Computed values

Ba$_3$O$_{18}$Pb$_3$Sr$_2$Ta$_4$ (P$\bar{6}$, #174) by PBEsol → bulk modulus 90 GPa